- Na2PuSnTe4 (P2/m, no. 10): r2SCAN+rVV10 number of 6d electrons per plutonium atom in filled states 2.2, number of 5f electrons per plutonium atom in filled states 5.3, E_F-referenced center of mass of the occupied Pu 5f partial DOS -0.86 eV, number of 5s electrons per tin atom in filled states 1.7, E_F-referenced center of mass of the occupied Sn 5s partial DOS -6.22 eV, number of 5p electrons per tin atom in filled states 2.0
- NaCu3MnS4 (P-43m): r²SCAN number of 3d electrons per copper atom in filled states 9.7, E_F-referenced center of mass of the occupied Cu 3d partial DOS -2.40 eV, number of 3d electrons per manganese atom in filled states 5.5, E_F-referenced center of mass of the occupied Mn 3d partial DOS -3.20 eV, number of 3p electrons per sulfur atom in filled states 4.9, E_F-referenced center of mass of the occupied S 3p partial DOS -3.97 eV
- YbUTe4 (Imm2, no. 44): r2SCAN+rVV10 number of 5d electrons per ytterbium atom in filled states 1.9, number of 4f electrons per ytterbium atom in filled states 13.5, E_F-referenced center of mass of the occupied Yb 4f partial DOS -0.87 eV, number of 6d electrons per uranium atom in filled states 2.6, number of 5f electrons per uranium atom in filled states 2.9, E_F-referenced center of mass of the occupied U 5f partial DOS -0.75 eV
- La4RhGe (P2_1/m, no. 11): r²SCAN number of 5d electrons per lanthanum atom in filled states 2.1, E_F-referenced center of mass of the occupied La 5d partial DOS -1.62 eV, number of 4f electrons per lanthanum atom in filled states 0.2, E_F-referenced center of mass of the occupied La 4f partial DOS -1.56 eV, number of 4d electrons per rhodium atom in filled states 8.3, E_F-referenced center of mass of the occupied Rh 4d partial DOS -2.75 eV
- Ag3Pd3IrO8 (C2/m): r²SCAN number of 2p electrons per oxygen atom in filled states 4.9, E_F-referenced center of mass of the occupied O 2p partial DOS -4.38 eV
- La3Co2Cu4 (C2/m): r²SCAN number of 5d electrons per lanthanum atom in filled states 2.4, E_F-referenced center of mass of the occupied La 5d partial DOS -2.17 eV, number of 4f electrons per lanthanum atom in filled states 0.2, E_F-referenced center of mass of the occupied La 4f partial DOS -1.71 eV, number of 3d electrons per cobalt atom in filled states 7.9, E_F-referenced center of mass of the occupied Co 3d partial DOS -1.79 eV
- CsSnI2Br perovskite (P4/mmm): r2SCAN+rVV10 number of 5p electrons per cesium atom in filled states 6.0, occupied Cs 5p band centre relative to the VBM -9.68 eV, number of 5s electrons per tin atom in filled states 1.9, occupied Sn 5s band centre relative to the VBM -6.76 eV, number of 5p electrons per tin atom in filled states 1.7, number of 5p electrons per iodine atom in filled states 5.4
- Co3Ga (I4/mmm, no. 139): r²SCAN number of 3d electrons per cobalt atom in filled states 7.8, E_F-referenced center of mass of the occupied Co 3d partial DOS -2.73 eV, number of 4s electrons per gallium atom in filled states 1.3, E_F-referenced center of mass of the occupied Ga 4s partial DOS -8.00 eV, number of 4p electrons per gallium atom in filled states 2.8, E_F-referenced center of mass of the occupied Ga 4p partial DOS -4.36 eV
- In2GeTe (I-42d, no. 122): r2SCAN+rVV10 number of 5s electrons per indium atom in filled states 1.1, occupied In 5s band centre relative to the VBM -5.57 eV, number of 5p electrons per indium atom in filled states 1.7, number of 4s electrons per germanium atom in filled states 1.3, occupied Ge 4s band centre relative to the VBM -8.33 eV, number of 4p electrons per germanium atom in filled states 3.0
- TiMnCo2Rh2Al2 (P-4m2): r²SCAN number of 3d electrons per titanium atom in filled states 2.8, E_F-referenced center of mass of the occupied Ti 3d partial DOS -2.67 eV, number of 3d electrons per manganese atom in filled states 5.6, E_F-referenced center of mass of the occupied Mn 3d partial DOS -2.54 eV, number of 3d electrons per cobalt atom in filled states 7.9, E_F-referenced center of mass of the occupied Co 3d partial DOS -1.92 eV
- AgCrF6 (P-1, no. 2): r2SCAN+U+rVV10 number of 4d electrons per silver atom in filled states 9.3, occupied Ag 4d band centre relative to the VBM -2.29 eV, number of 3d electrons per chromium atom in filled states 3.7, occupied Cr 3d band centre relative to the VBM -3.51 eV, number of 2p electrons per fluorine atom in filled states 5.5, occupied F 2p band centre relative to the VBM -3.50 eV
- C12H13ClO (Cc, no. 9): r2SCAN+rVV10 number of 3p electrons per chlorine atom in filled states 5.1, occupied Cl 3p band centre relative to the VBM -3.80 eV
- LiV4OF11 (P1, no. 1): r2SCAN+U number of 3d electrons per vanadium atom in filled states 3.0, occupied V 3d band centre relative to the VBM -2.97 eV, number of 2p electrons per oxygen atom in filled states 4.9, occupied O 2p band centre relative to the VBM -3.94 eV, number of 2p electrons per fluorine atom in filled states 5.6, occupied F 2p band centre relative to the VBM -5.84 eV
- SrAgP (P-6m2, no. 187): r²SCAN number of 4d electrons per silver atom in filled states 9.8, E_F-referenced center of mass of the occupied Ag 4d partial DOS -5.57 eV, number of 3p electrons per phosphorus atom in filled states 4.6, E_F-referenced center of mass of the occupied P 3p partial DOS -2.76 eV
- VMnCoGa (P-43m, no. 215): r²SCAN number of 4s electrons per gallium atom in filled states 1.2, E_F-referenced center of mass of the occupied Ga 4s partial DOS -7.68 eV, number of 4p electrons per gallium atom in filled states 2.8, E_F-referenced center of mass of the occupied Ga 4p partial DOS -3.57 eV
- Nd6N3S4Br (Pnma, no. 62): r²SCAN number of 4p electrons per bromine atom in filled states 5.4, occupied Br 4p band centre relative to the VBM -3.41 eV